Simulation summary

Task: estimate the r2SCAN-D4//ωB97X-D3(BJ) result for the bimolecular gas-phase abstraction step NH$_2$ + Zn(CH$_3$)$_2$ → NH$_3$ + Zn(CH$_2$)(CH$_3$).
Answer: reaction enthalpy at 298 K -29.0 kJ/mol

Q: What does binary-encounter-Bethe (BEB) theory on Hartree-Fock orbitals with an ωB97M-V threshold give for gaseous CoCp(C2H4)2 (name: (cyclopentadienyl)bis(ethylene)cobalt) (remark: not checked against measurements)?
A: The total electron-impact ionization cross section at 8 eV is 0.135 Å².

Q: What does RPBE give for diffusion of the interstitial O in bulk C54 TiSi2 (remark: the same calculation in r2SCAN missed its lab check)?
A: The migration barrier is 0.35 eV.

Q: What does LAK on r2SCAN geometries give for an O atom (bonded to 3 In and 1 Ga; 2.77 Å from the defect) at an O vacancy holding two H (charge +2; as one H on metal and a hydroxyl; the missing O was bonded to 4 In; nearest metals In at 2.1 Å, In at 2.5 Å, In at 2.6 Å, In at 3.1 Å and In at 3.7 Å) in amorphous In-Ga-Zn oxide (In:Ga:Zn = 3:1:1) (remark: such values missed their lab check; a learned potential made the glass)?
A: The quadrupole coupling C_Q of ¹⁷O is -2.60 MHz.

Task: estimate the r2SCAN molecular dynamics result for the recoil ejection of AlF from the surface of initially bare Al(111), then modified (added F: 10.9 per nm²) (kick along the outward normal to the group AlF as a whole, which has 4 Al-F bonds to the surface and whose Al lies 1.55 Å below the highest atom, 0.83 nm² cell at 0 K, one trajectory after a recoil of 8.323 eV, the departing fragment being the kicked atoms with any ligands that hung on them, less any that have broken away).
Answer: rise of the departing fragment (at 152.04 fs) 3.53 Å and rise of the departing fragment (at 194.54 fs) 4.03 Å

Task: estimate the r2SCAN+rVV10 result for the band of the bend of OH bonded to Hf and Si (one mode per cell) at the reacting site before the step O-HfBr3* + NH3 → O-HfBr2(NH2)* + HBr (earlier: HfBr4 binds at O-H and loses Br as HBr) on alpha-cristobalite SiO$_2$ (101) surface carrying 4.9 × 10¹⁴ single silanols/cm² (cell covering 1.6 square nanometres) (remark: such values missed their lab check in r2SCAN+rVV10).
Answer: harmonic wavenumber 1145 cm-1 and harmonic wavenumber with D in place of H 873 cm-1

Q: What does rev-vdW-DF2//r2SCAN+rVV10 give for the reaction Zr(NH2)* + F* + NH3(g) → Zr(NH2)2* + HF(g) at a top Zr atom (originally bonded to 6 F; already out on the surface, 6.4 Å from its lattice site) on fluorinated m-ZrO$_2$($\bar{1}$11) with 18.0 F/nm² (after surface restructuring, in a cell of 1.33 nm²) (remark: not checked against measurements; a state may be metastable; includes a rearrangement of the surface; the surface has many rebuilt forms, and lower ones may exist; the surface is metastable, as it has a lower form)?
A: The reaction energy of the ligand's uptake is 0.85 eV.

Q: What does RPBE//rev-vdW-DF2 give for the reaction O2* → 2 O* on Ir(211) precovered with 1.6 (MeCp) per nm² (1.82 nm² cell) (remark: no saddle was found on the path; the clean surface's value is doubtful; the clean surface's cell may differ in width)?
A: The energy of the proposed path's top less that on the clean surface, both relative to the gas is -0.06 eV.

Task: estimate the r2SCAN on r2SCAN+rVV10 geometries result for the reaction Si-O + NH3 → Si-NH2 + H-O of one molecule with one Si-O bond in amorphous Y2Si2O7 (mean over 3 typical bonds) (remark: the same calculation in r2SCAN+rVV10 missed its lab check on reaction energies; a learned potential made the glass; the search is unsure in glasses with a metal; at some sites it includes a lasting rearrangement of the glass).
Answer: reaction energy (from the free gas and the empty glass, negative if favourable) 1.59 eV

Task: estimate the r2SCAN result for Sc migration by the vacancy mechanism in RuAl (space group Pm-3m) (starting from Sc on Ru's site and a vacancy of Ru, whose lowest pair has Sc moved to Al's site, rich limits set by the pure elements or spontaneous vacancies, ignoring other compounds) (remark: this method missed its lab check; an upper bound; diffusion in real samples may be far faster).
Answer: activation energy of diffusion with equilibrium vacancies (Ru-rich) 3.82 eV and activation energy of diffusion with equilibrium vacancies (Al-rich) 2.39 eV

Q: What does r2SCAN + harmonic transition-state theory give for trivalent Ge center back-bonded to two Ge atoms and one O atom near the Ge(001)/HfO$_2$ interface (0.4 Å into the Ge from interface 2, the lower (001) face of Ge against HfO2, total charge 0, reaction: Ge-H → bare Ge + H on a nearby anion) (remark: one path at one site in one model; only H's modes are counted; no tunnelling; not checked against measurements)?
A: The kinetic isotope effect on the forward rate, hydrogen over deuterium (at 125 °C) is 2.4, the kinetic isotope effect on the forward rate, hydrogen over deuterium (at 400 °C) is 1.8, the kinetic isotope effect on the reverse rate, hydrogen over deuterium (at 125 °C) is 4.8 and the kinetic isotope effect on the reverse rate, hydrogen over deuterium (at 400 °C) is 2.6.

Q: What does optB86b-vdW give for an antiparallel bilayer of H-WTe2 on PtS2 in AbC BaB stacking (registry given bottom first, anions in caps, strained to a shared lattice constant a) (remark: not checked against measurements)?
A: The electrostatic potential step (vacuum above minus below) is 305.4 mV, the interlayer shear mode of rigid layers is 15.1 cm-1 and the interlayer breathing mode of rigid layers is 25.9 cm-1.